First-principles data

[r²SCAN] trigonal LaYNi2Ga2 [P-3m1, No. 164]: mean Bader charge (La) = 1.46 e, mean Bader charge (Y) = 1.65 e, mean Bader charge (Ni) = -0.93 e, mean Bader charge (Ga) = -0.63 e
[r2SCAN+rVV10] hexagonal ordered Cs0.5Rb0.5GdTe2 [P-6m2, No. 187]: mean Bader charge (Cs) = 0.75 e, mean Bader charge (Rb) = 0.78 e, mean Bader charge (Gd) = 1.78 e, mean Bader charge (Te) = -1.27 e
[r2SCAN+U] CsFeBP2O8(OH) [P21/c]: mean Bader charge (Cs) = 0.92 e, mean Bader charge (Fe) = 2.07 e, mean Bader charge (H) = 0.59 e, mean Bader charge (B) = 2.45 e, mean Bader charge (P) = 3.89 e, mean Bader charge (O) = -1.54 e
[r²SCAN] BaZnSi [Pmmm]: mean Bader charge (Ba) = 1.22 e, mean Bader charge (Zn) = -0.33 e, mean Bader charge (Si) = -0.89 e
[r²SCAN] orthorhombic CaPd2P [Pnma, No. 62]: mean Bader charge (Ca) = 1.40 e, mean Bader charge (Pd) = -0.41 e, mean Bader charge (P) = -0.57 e
[r²SCAN] tetragonal Ba2Au3ZnGe4 [P-4m2, No. 115]: mean Bader charge (Ba) = 1.30 e, mean Bader charge (Au) = -0.85 e, mean Bader charge (Zn) = 0.19 e, mean Bader charge (Ge) = -0.06 e
[r²SCAN] tetragonal CaCu9Sn2 [P4/mbm, No. 127]: mean Bader charge (Ca) = 1.40 e, mean Bader charge (Cu) = -0.17 e, mean Bader charge (Sn) = 0.08 e
[r2SCAN+U] weberite Na2CuGaF7: mean Bader charge (Na) = 0.92 e, mean Bader charge (Cu) = 1.47 e, mean Bader charge (Ga) = 2.20 e, mean Bader charge (F) = -0.79 e
[r²SCAN] tetragonal TiRuRhSb [I-4m2, No. 119]: mean Bader charge (Ti) = 1.44 e, mean Bader charge (Ru) = -0.75 e, mean Bader charge (Rh) = -0.81 e, mean Bader charge (Sb) = 0.12 e
[r2SCAN+rVV10] triclinic C24H12B2N4S4 [P-1, No. 2]: mean Bader charge (C) = 0.15 e, mean Bader charge (H) = 0.09 e, mean Bader charge (B) = 1.15 e, mean Bader charge (N) = -1.23 e, mean Bader charge (S) = -0.50 e
[r²SCAN] Sc2Mg2Ag2AuTl [P-4m2]: mean Bader charge (Sc) = 1.55 e, mean Bader charge (Mg) = 1.56 e, mean Bader charge (Ag) = -1.25 e, mean Bader charge (Au) = -2.13 e, mean Bader charge (Tl) = -1.57 e
[r2SCAN+U] rhombohedral Ni2FeSbO6 [R3, No. 146]: mean Bader charge (Ni) = 1.33 e, mean Bader charge (Fe) = 1.96 e, mean Bader charge (Sb) = 3.03 e, mean Bader charge (O) = -1.27 e
[r²SCAN] orthorhombic Ru2RhAl3 [Cmmm, No. 65]: mean Bader charge (Ru) = -2.15 e, mean Bader charge (Rh) = -1.92 e, mean Bader charge (Al) = 2.08 e
[r²SCAN] ErZnAsO [P4/nmm]: mean Bader charge (Er) = 2.11 e, mean Bader charge (Zn) = 0.51 e, mean Bader charge (As) = -1.21 e, mean Bader charge (O) = -1.41 e
[r2SCAN+U] trigonal Ba2CuPtO6 [P-3m1, No. 164]: mean Bader charge (Ba) = 1.65 e, mean Bader charge (Cu) = 1.30 e, mean Bader charge (Pt) = 1.64 e, mean Bader charge (O) = -1.04 e
[r2SCAN+rVV10] rhombohedral MgGe3Br8 [R-3m, No. 166]: mean Bader charge (Mg) = 1.71 e, mean Bader charge (Ge) = 1.00 e, mean Bader charge (Br) = -0.59 e
[r²SCAN] Pr5Si3 [I4/mcm]: mean Bader charge (Pr) = 1.08 e, mean Bader charge (Si) = -1.80 e
[r²SCAN] tetragonal CaYIn2 [P4/mmm, No. 123]: mean Bader charge (Ca) = 1.29 e, mean Bader charge (Y) = 1.46 e, mean Bader charge (In) = -1.38 e
[r²SCAN] monoclinic Sc2RhGa2 [C2/m, No. 12]: mean Bader charge (Sc) = 1.56 e, mean Bader charge (Rh) = -1.55 e, mean Bader charge (Ga) = -0.79 e
[r2SCAN+U+rVV10] K3Mo2Cl9 [P63/m]: mean Bader charge (K) = 0.89 e, mean Bader charge (Mo) = 1.70 e, mean Bader charge (Cl) = -0.67 e
[r²SCAN] Sr2ScTeO6 [R-3]: mean Bader charge (Sr) = 1.63 e, mean Bader charge (Sc) = 2.06 e, mean Bader charge (Te) = 2.81 e, mean Bader charge (O) = -1.36 e
[r²SCAN] rhombohedral Ba3Sb2O8 [R-3m, No. 166]: mean Bader charge (Ba) = 1.65 e, mean Bader charge (Sb) = 2.78 e, mean Bader charge (O) = -1.31 e
[r2SCAN+rVV10] orthorhombic KAl2(PO4)2F·4H2O [Pba2, No. 32]: mean Bader charge (K) = 0.89 e, mean Bader charge (Al) = 2.62 e, mean Bader charge (H) = 0.65 e, mean Bader charge (P) = 3.90 e, mean Bader charge (O) = -1.52 e, mean Bader charge (F) = -0.91 e
[r²SCAN] orthorhombic Zr3RhSe [Cmcm, No. 63]: mean Bader charge (Zr) = 1.31 e, mean Bader charge (Rh) = -2.35 e, mean Bader charge (Se) = -1.57 e
[r2SCAN+rVV10] monoclinic KSr2AcS4 [P2/m, No. 10]: mean Bader charge (K) = 0.78 e, mean Bader charge (Sr) = 1.53 e, mean Bader charge (Ac) = 2.06 e, mean Bader charge (S) = -1.47 e
[r²SCAN] Mg3RhIr2Sn3 [P-62m]: mean Bader charge (Mg) = 1.61 e, mean Bader charge (Rh) = -1.34 e, mean Bader charge (Ir) = -1.93 e, mean Bader charge (Sn) = 0.12 e
[r²SCAN] JBW-type SiO2: mean Bader charge (Si) = 3.38 e, mean Bader charge (O) = -1.69 e
[r²SCAN] tetragonal Ti8FeZn3 [P4/mmm, No. 123]: mean Bader charge (Ti) = 0.68 e, mean Bader charge (Fe) = -1.55 e, mean Bader charge (Zn) = -1.11 e
[r²SCAN] tetragonal Ac2Sc2Ge2C [I4/mmm, No. 139]: mean Bader charge (Ac) = 1.58 e, mean Bader charge (Sc) = 1.62 e, mean Bader charge (Ge) = -2.10 e, mean Bader charge (C) = -2.19 e
[r²SCAN] NiCu2Au4 [I4/mmm]: mean Bader charge (Ni) = 0.27 e, mean Bader charge (Cu) = 0.39 e, mean Bader charge (Au) = -0.26 e
[r²SCAN] Mg3Ga2Al [Ibam]: mean Bader charge (Mg) = 1.49 e, mean Bader charge (Ga) = -2.46 e, mean Bader charge (Al) = 0.43 e
[r²SCAN] tetragonal Ba3In2F12 [P4/mbm, No. 127]: mean Bader charge (Ba) = 1.75 e, mean Bader charge (In) = 2.19 e, mean Bader charge (F) = -0.80 e